DFT results

At the rev-vdW-DF2//r2SCAN+rVV10 level, the reaction Ru(tmm)(CO)3 → C7H5O3Ru* + H* (by C-H scission; Ru(tmm)(CO)3 = tricarbonyl(trimethylenemethane)ruthenium) at a full inhibitor layer of (tert-butyl)(dimethylamino)dimethylsilane (bound by SiMe2(tBu)(NMe2) → SiC8H20N* + ½ H2; 1.9 per nm²) on Ru (0001), bare (cell footprint 1.57 nm²) (remark: not checked against measurements; the inhibitors move aside, over an unknown barrier) shows a ΔE, separated reactants → adsorbed products of 0.17 eV. According to HSE06-D3(BJ)//r2SCAN+rVV10, the reaction N-H* + Ru(dmbd)(CO)3 → N-Ru(CO)3(dmbd·H)* (Ru(dmbd)(CO)3 = tricarbonyl(2,3-dimethylbutadiene)ruthenium) on β-Si3N4(0001) with 6.0 Si-H and 6.0 NH per nm² (1.50 nm² cell) (remark: not checked against measurements) has an annealed-surface reaction energy, separated reactants to adsorbed products of 0.24 eV.